DFT results

[optB86b-vdW] W17HfS36 in P-6m2: formation energy = -0.91 eV per atom
[r2SCAN+U] V2Mg3O8 in P2_1/c: formation energy = -2.74 eV per atom
[r2SCAN+rVV10] BeCd3Te4 in R3m: formation energy = -0.44 eV per atom
[r2SCAN] GaZnNi in P4/nmm: formation energy = -0.19 eV per atom
[r2SCAN] CdSr5P2F in I4/mcm: formation energy = -1.48 eV per atom
[r2SCAN] GaMo15W16 in Immm: formation energy = 0.01 eV per atom
[HSE06] GaTlTe2 in C2/c: formation energy = -0.45 eV per atom
[r2SCAN] CeB in Cmcm: formation energy = -0.36 eV per atom
[r2SCAN] Au4Pd3Th in P4mm: formation energy = -0.48 eV per atom
[HSE06] ordered Sn0.125Ge0.75Si0.125 in P-42m: formation energy = 0.05 eV per atom
[r2SCAN+rVV10] Al2CuLiSe4 in I-4: formation energy = -0.99 eV per atom
[r2SCAN] Pt2MnLi in I4/mmm: formation energy = -0.67 eV per atom
[r2SCAN] ReLuLaBaSiO3 in P4/nmm: formation energy = -2.44 eV per atom
[r2SCAN] TiGaScZnO6 in P2_1/m: formation energy = -2.75 eV per atom
[r2SCAN] NiCoNbZrSi2 in Pmn2_1: formation energy = -0.79 eV per atom
[r2SCAN] V4Ti2O13 in C2/m: formation energy = -2.79 eV per atom